Calculated properties

When Ca on Si's site in 4H-SiC in P63mc (4H polytype, quasi-cubic (k) Si site, charge +1, 3 unpaired electrons, no free-carrier scattering, 1e20 defects/cm³, averaged over directions) is calculated with PBEsol (partly with r²SCAN force constants) + T-matrix and Boltzmann transport (remark: the same calculation in r2SCAN missed its lab check on dopants that give free carriers; the defect's scattering is probably a little low; leaves out scattering by the defect's spin or reorientation; from a small supercell, whose images affect the defect strongly), the LTC at 300 K with the defect modelled solely by changes in interatomic force constants is 153 W m-1 K-1.